| compound | space group | case | functional | surface energy per unit area [J/m2] |
|---|---|---|---|---|
| ordered Sn0.5Si0.5O2 | Cmmm, #65 | (010) slab, d_slab = 9.7 Å | rigid-ion Morse (force field) | 2.0 |